Calculated properties

| compound | case | functional | remark | minimum Pt–Se interatomic distance in charge state +1 [Å] |
|---|---|---|---|---|
| 2H-molybdenum diselenide | Pt_i defect | HSE06 | this charge state isn't settled | 2.32 |